First-principles data

1. SrMg2Cu2Sn2 intermetallic (space group R-3m, rhombohedral), (10-11) slab, 11.5 Å film: PET-MAD-S 1.6 (machine-learned potential) surface energy 1.2 J/m²
2. Sc3Pt2Al intermetallic (space group Immm, orthorhombic), (100) slab, 3.5 Å film: vdW-DF3-opt1 (remark: doubtful: it includes the strain energy of another functional's geometry) surface energy 1.5 J/m²
3. actinium zinc vanadium nitride AcZn2VN4 (space group I-42m, tetragonal), (100) slab, 8.0 Å film: HSE06 surface energy 1.4 J/m²
4. cesium thallium chloride Cs4TlCl5 (space group I4, tetragonal), (110) slab, 22.7 Å film: r2SCAN+SOC (remark: doubtful: it includes the strain energy of another functional's geometry) surface energy 0.2 J/m²
5. LaPd4Sn2 intermetallic (space group P42/mnm, tetragonal), (100) slab, 12.0 Å film: PBEsol surface energy 1.4 J/m²
6. ordered Hf0.6Zr0.4C (110) (space group I4/mmm, tetragonal), 6.9 Å film: HISS (remark: doubtful: it includes the strain energy of another functional's geometry) surface energy 1.9 J/m²
7. barium lutetium oxide Ba3Lu2O6 (space group I4/mmm, tetragonal), (101) slab, 4.2 Å film: PBEsol surface energy 0.7 J/m²
8. strontium stannate (110) (space group Cmcm, orthorhombic), 12.2 Å film: r2SCAN+D3(BJ) surface energy 1.4 J/m²